First-principles data

Task: estimate the r2SCAN+rVV10 with HSE06 band edges result for TiAl(101) on Al2O3(11−20) (corundum structure).
Answer: barrier height Φ_Bn 3.03 eV

Q: What does r2SCAN with HSE06 band edges give for Cu on a GaAs(110) substrate (remark: this method failed a lab check: a barrier's change between two contacts on one III–V crystal; this method failed a lab check: a barrier's change between two nitrides or other such compounds on Si or Ge)?
A: The barrier height Φ_Bn is 0.592 eV and the barrier height Φ_Bp is 0.634 eV.
In the lab, Cu on GaAs shows a Schottky barrier for electrons of 0.82 eV (300 K) and a Schottky barrier for holes of 0.45 eV (single crystal, (100) face, p-type, I-V).